{"compound": "BH3* → BH2* + H* on Mo(110) precovered with 10.7 O/nm²", "system": "1.12 nm² of surface per periodic cell", "method": "harmonic transition-state theory on r2SCAN+rVV10//rev-vdW-DF2", "remark": "the same calculation in rev-vdW-DF2 missed its lab check on clean surfaces' barriers; the layer rearranges into a higher form than its reference, and a lower one may exist; the layer rearranges into a lower form than its reference; the layer has a lower arrangement that the search missed; the barrier may be far too high, as the path may not begin at the reactant's lowest pose; the barrier may be too low, as DFT didn't follow the whole path", "base-10 logarithm of the per-site reverse rate constant in s⁻¹ at 300 °C and unit coverages": 2.8}